Computed values

Task: estimate the r2SCAN meta-GGA result for the (103) surface of Ti3Re2Ni [P4/mmm, #123] (spin polarization neglected).
Answer: surface energy 2.71 J m-2